Simulation summary

compound & space group & system & functional & remark & result \\
\hline
TaMo3S6Se2 & Pm & - & r2SCAN+D3(BJ)-ATM+SOC & doubtful & N(E) within ~0.4 eV of EF 0.236 states/eV per atom \\
CoPd2NiGe4 & Pm, no. 6 & - & LDA (VWN) & - & N(E) within ~0.4 eV of EF 0.333 states/eV per atom \\
TaMoSSe3 & P3m1, no. 156 & - & LDA & doubtful & N(E) within ~0.4 eV of EF 0.373 states/eV per atom \\
Hf4N3 & I4/mmm, no. 139 & point defect Bi_Hf (5-fold site), dopant: Bi, 12.5% & GGA-PBEsol & - & N(E) within ~0.4 eV of EF 0.481 states/eV per atom \\
body-centered cubic gold & - & - & LDA & - & N(E) within ~0.4 eV of EF 0.279 states/eV per atom \\
TiMoN2 & P-6m2, no. 187 & point defect Sb_Mo, dopant: Sb, 11.1% & GGA-PBE & - & N(E) within ~0.4 eV of EF 0.352 states/eV per atom \\
Nb3W2C2N3 & P3m1, no. 156 & - & GGA-PBE & - & N(E) within ~0.4 eV of EF 0.167 states/eV per atom \\
ordered TiSnS3.5Te0.5 & Pm, no. 6 & point defect Va_S⁰ (site 7 of 7), 24-site supercell & LDA & doubtful & N(E) within ~0.4 eV of EF 0.207 states/eV per atom \\
Fe7Co & Im-3m, no. 229 & - & WC & - & N(E) within ~0.4 eV of EF 0.775 states/eV per atom; degree of spin polarisation around EF 20.05 %; maximum spin magnetic moment on a single atom 2.420 μB \\
YNbSi4 & Amm2, no. 38 & - & GGA-PBE & - & N(E) within ~0.4 eV of EF 0.271 states/eV per atom \\
ordered NiZnSb0.5As0.5 & P4mm, no. 99 & point defect Ga_As, sublattice concentration 1/4 & LDA & - & N(E) within ~0.4 eV of EF 0.381 states/eV per atom \\
pyrite-type palladium diarsenide & - & - & WC & - & N(E) within ~0.4 eV of EF 0.252 states/eV per atom \\
HfZr2CN2 & P3m1, no. 156 & - & WC & - & N(E) within ~0.4 eV of EF 0.287 states/eV per atom \\
NbWS3Se & P3m1, no. 156 & - & GGA-PBE & doubtful & N(E) within ~0.4 eV of EF 0.395 states/eV per atom \\
Al2NP & R-3m, no. 166 & - & GGA-PBEsol & - & N(E) within ~0.4 eV of EF 0.198 states/eV per atom \\
Cu2Sb (dicopper antimonide) & P4/nmm, no. 129 & -1.5% biaxial strain in the (001) plane & GGA-PBE & - & N(E) within ~0.4 eV of EF 0.302 states/eV per atom \\
Ge3Si2C & P3m1, no. 156 & point defect Sb_Si (next to 4 Ge), sublattice concentration 1/8 & GGA-PBEsol & - & N(E) within ~0.4 eV of EF 0.161 states/eV per atom \\
NbWS3Te & P3m1, no. 156 & point defect Se_S (site 1 of 3), sublattice concentration 1/12 & GGA-PBEsol & doubtful & N(E) within ~0.4 eV of EF 0.499 states/eV per atom \\
PbSi2 & P-6m2, no. 187 & - & GGA-PBE & - & N(E) within ~0.4 eV of EF 0.203 states/eV per atom \\
HfTaC2 & R-3m, no. 166 & point defect Ta_Hf⁰, 28-site supercell & r²SCAN & - & N(E) within ~0.4 eV of EF 0.262 states/eV per atom \\
Ta2NbSi6 & C222, no. 21 & point defect Zr_Nb, sublattice concentration 1/4 & r²SCAN & - & N(E) within ~0.4 eV of EF 0.283 states/eV per atom \\
RuNiAl2 & P4/mmm, no. 123 & - & GGA-PBE & - & N(E) within ~0.4 eV of EF 0.375 states/eV per atom \\
cubic titanium hydride & - & point defect F_H, sublattice concentration 1/16 & vdW-DF2 & - & N(E) within ~0.4 eV of EF 0.585 states/eV per atom \\
ZrTaB2 & R-3m & Cl substituting for B, 12.5% Cl & r²SCAN & - & N(E) within ~0.4 eV of EF 0.284 states/eV per atom \\
Pt2Ga3 & P-3m1, no. 164 & point defect Au_Pt, sublattice concentration 1/12 & GGA-PBEsol & - & N(E) within ~0.4 eV of EF 0.222 states/eV per atom \\
MoVTe4 & P-6m2, no. 187 & point defect Sb_Te (next to 3 Mo), dopant: Sb, 25% & LDA & - & N(E) within ~0.4 eV of EF 0.799 states/eV per atom; degree of spin polarisation around EF -6.10 %; net spin magnetisation per cell 0.523 μB; maximum spin magnetic moment on a single atom 0.504 μB \\
CoNiTe2 & P-3m1, no. 164 & point defect Sb_Te, dopant: Sb, 16.7% & GGA-PBEsol & - & N(E) within ~0.4 eV of EF 0.797 states/eV per atom \\
NbAu3 & Fm-3m, no. 225 & - & GGA-PBE & - & N(E) within ~0.4 eV of EF 0.506 states/eV per atom; maximum phonon frequency at Γ (simulation cell) 139.8 1/cm; isotropically averaged Drude plasma energy 4.156 eV; direction-averaged resistivity scaling figure of merit (ρ0λ) 14.49 10⁻¹⁶ Ω m² \\
WGe2SiO8 & Cmm2 & neutral O vacancy (site 3 of 4), 24-atom cell & GGA-PBE & - & N(E) within ~0.4 eV of EF 0.238 states/eV per atom \\
WHfS2Se2 & P3m1, no. 156 & point defect S_Se⁰ (next to 3 W), 24-site supercell & LDA & - & N(E) within ~0.4 eV of EF 0.200 states/eV per atom \\
HfMoCN & P3m1, no. 156 & - & SCAN & - & N(E) within ~0.4 eV of EF 0.349 states/eV per atom \\
MnNi3Al2 & P4/mmm, no. 123 & point defect Fe_Ni (next to 8 Al), sublattice concentration 1/12 & r²SCAN & - & N(E) within ~0.4 eV of EF 0.457 states/eV per atom; degree of spin polarisation around EF -24.41 %; net spin magnetisation per cell 20.66 μB; maximum spin magnetic moment on a single atom 3.815 μB \\